{"formula": "trigonal Cl6FeKRh", "sg": "P312", "xc": "r2SCAN+U+rVV10", "d_NN(Rh–Cl) [Å]": 2.35, "d_NN(Fe–Cl) [Å]": 2.48, "d_NN(K–Cl) [Å]": 3.07}
{"formula": "ZrTi3N", "sg": "Pm-3m", "xc": "DFT-r2SCAN", "d_NN(Ti–N) [Å]": 2.12, "d_NN(Zr–Ti) [Å]": 3.00}
{"formula": "monoclinic EuGe2KO6", "sg": "C2/c", "xc": "DFT-r2SCAN", "d_NN(Ge–O) [Å]": 1.71, "d_NN(Eu–O) [Å]": 2.26, "d_NN(K–O) [Å]": 2.75}
{"formula": "orthorhombic Co2FeSb2Sc", "sg": "Pmn21", "xc": "DFT-r2SCAN", "d_NN(Fe–Co) [Å]": 2.42, "d_NN(Co–Sb) [Å]": 2.48, "d_NN(Sc–Co) [Å]": 2.59}
{"formula": "tetragonal B2Mg2NiRh5", "sg": "P4/mbm", "xc": "DFT-r2SCAN", "d_NN(Rh–B) [Å]": 2.13, "d_NN(Ni–Rh) [Å]": 2.54, "d_NN(Mg–B) [Å]": 2.58}
{"formula": "rhombohedral BaNiRhSr", "sg": "R3m", "xc": "r2SCAN+rVV10", "d_NN(Ni–Rh) [Å]": 2.44, "d_NN(Sr–Ni) [Å]": 3.10, "d_NN(Ba–Rh) [Å]": 3.18}
{"formula": "cubic CaPd4Sn12", "sg": "Im-3", "xc": "DFT-r2SCAN", "d_NN(Pd–Sn) [Å]": 2.67, "d_NN(Ca–Sn) [Å]": 3.58}
{"formula": "hexagonal BaLaPd4Sn2", "sg": "P-6m2", "xc": "DFT-r2SCAN", "d_NN(Pd–Sn) [Å]": 2.72, "d_NN(La–Pd) [Å]": 2.96, "d_NN(Ba–Pd) [Å]": 3.35}
{"formula": "orthorhombic Ba6Ga2Sn", "sg": "Immm", "xc": "DFT-r2SCAN", "distance between nearest gallium atoms [Å]": 2.49, "d_NN(Ba–Ga) [Å]": 3.42, "d_NN(Ba–Sn) [Å]": 3.66}
{"formula": "monoclinic Bi3FO4", "sg": "P2/c", "xc": "DFT-r2SCAN", "d_NN(Bi–O) [Å]": 2.08, "d_NN(Bi–F) [Å]": 2.63}
{"formula": "La2MgSnC", "sg": "P4/mmm", "xc": "DFT-r2SCAN", "d_NN(Mg–C) [Å]": 2.24, "d_NN(La–C) [Å]": 2.65, "d_NN(La–Sn) [Å]": 3.47}
{"formula": "Ba2NiF6", "sg": "P-3m1", "xc": "r2SCAN+U", "d_NN(Ni–F) [Å]": 2.01, "d_NN(Ba–F) [Å]": 2.77}
{"formula": "tetragonal Ba8CuO24W3Y4", "sg": "I4/mmm", "xc": "r2SCAN+U", "d_NN(W–O) [Å]": 1.90, "d_NN(Cu–O) [Å]": 2.03, "d_NN(Y–O) [Å]": 2.10, "d_NN(Ba–O) [Å]": 2.76}
{"formula": "tetragonal Ag3Ba2Bi4Mg", "sg": "P-4m2", "xc": "r2SCAN+rVV10", "d_NN(Ag–Bi) [Å]": 2.80, "d_NN(Mg–Bi) [Å]": 2.96, "d_NN(Ba–Ag) [Å]": 3.73}
{"formula": "triclinic NaSCN·2H2O", "sg": "P-1", "xc": "r2SCAN+rVV10", "d_NN(O–H) [Å]": 0.97, "d_NN(C–N) [Å]": 1.18, "d_NN(C–S) [Å]": 1.63, "d_NN(Na–O) [Å]": 2.36}
{"formula": "monoclinic C4MgSc8", "sg": "C2/m", "xc": "DFT-r2SCAN", "d_NN(Sc–C) [Å]": 2.27, "d_NN(Sc–Mg) [Å]": 3.34}